First-principles data

tetragonal Sr2TiO4(001)/cubic GaSb(100) junction; r2SCAN+rVV10; work of separation: 0.830 J/m²; shortest distance across: 1.90 Å; interface dipole: -2.94 eV
cubic InP(110)/ferroelectric orthorhombic HfO2(110) heterointerface; r2SCAN+rVV10 with HSE06 band edges; valence offset (film less substrate): 2.63 eV; conduction offset (film less substrate): -2.03 eV
I41/amd YSi2(001) on I-42m Cu2ZnGeSe4(001); r2SCAN+rVV10 (remark: this method failed a lab check: work of separation); work of separation: 1.31 J/m²
HfO2(001) (tetragonal zirconia structure)–AgMg(110) interface; r2SCAN+rVV10 (remark: this method failed a lab check: a work of adhesion's change between two substrates); work of separation: 0.980 J/m²; work of adhesion (at most twice the metal's surface energy): 0.984 J/m²; contact angle: 95.6 degrees
triclinic Mg2V2O7(001)/cubic CsH(111) heterointerface; r2SCAN+rVV10 with HSE06 band edges; valence offset (film less substrate): -3.40 eV; conduction offset (film less substrate): -2.40 eV
Fm-3m KI(100) on P2/c InNbO4(11-1), fit 2; r2SCAN+rVV10; work of separation: 0.442 J/m²; shortest distance across: 2.63 Å; interface dipole: -1.13 eV
R-3m Bi(0001) on P-3m1 La2O2S(0001); r2SCAN+rVV10; shortest distance across: 3.19 Å; interface dipole: 0.421 eV
In0.125Al0.125Ga0.75As/Al0.1875Ga0.8125As0.9375Sb0.0625 heterostructure, strained to GaAs (001); HSE06+SOC; electron barrier from the first layer into the second: 0.140 eV; hole barrier from the first layer into the second: -0.0186 eV; calculated first layer's gap: 1.28 eV; calculated second layer's gap: 1.40 eV
monoclinic Ni3Sn4(100)/orthorhombic Si2N2O(110) junction; r2SCAN+rVV10; shortest distance across: 1.83 Å; interface dipole: -0.898 eV
orthorhombic Na2PtO2(001)/trirutile MgSb2O6(100) junction; r2SCAN+rVV10; work of separation: 1.65 J/m²; shortest distance across: 2.16 Å; interface dipole: -4.74 eV
B1 ThSe(100)/rhombohedral LaCuO2(01-12) junction; r2SCAN+rVV10 (remark: this method failed a lab check: work of separation); work of separation: 0.816 J/m²
tetragonal AlInP2(100) [zincblende (110)]/rhombohedral Al2O3(0001) junction; r2SCAN+rVV10; work of separation: 1.05 J/m²; shortest distance across: 1.84 Å; interface dipole: 1.60 eV
1L-TeO2/1L-HfS2; HSE06 with r2SCAN's spin-orbit shift; calculated lower sheet's gap: 2.01 eV; calculated upper sheet's gap: 3.67 eV
orthorhombic Ru4Si3(001)/tetragonal Ba2SnO4(001) junction; r2SCAN+rVV10 (remark: this method failed a lab check: work of separation); work of separation: 1.30 J/m²
MgCu2-type YNi2(100)/scheelite-type CaZnF4(001) interface; r2SCAN+rVV10 with HSE06 band edges (remark: this method failed a lab check: a barrier's change between two metals on one substrate); electron barrier: 0.877 eV; hole barrier: 6.95 eV
GaAs(110) with a Mo overlayer; r2SCAN with HSE06 band edges (remark: this method failed a lab check: a barrier's change between two contacts on one III–V crystal; this method failed a lab check: a barrier's change between two nitrides or other such compounds on Si or Ge); electron barrier: 0.431 eV; hole barrier: 0.794 eV; vs experiment: Mo on GaAs: Schottky barrier for electrons 0.9 eV (300 K, n-type), Schottky barrier for holes 0.575 eV (p++ heavily doped)